compound; symmetry; system; method; ²⁵Mg quadrupolar coupling constant CQ [MHz]; asymmetry parameter η; spin-up minus spin-down electron count in the atom's Voronoi cell [electrons]; integrated s spin density inside the atomic PAW sphere [electrons]; integrated p spin density inside the atomic PAW sphere [electrons]; atomic d spin population ρd (PAW sphere) [electrons]
beta-Si3N4; P63/m; B on Si's site next to Mg on Si's site, charge -2, spin 1/2, about Cs symmetry, nucleus: Mg with 4 N at 1.93 to 2.00 Å, part of the defect, 2.0 Å from the atom with the most spin; hybrid DFT (HSE06); -6.03; 0.20; 0.000; -0.002; -0.002; 0.001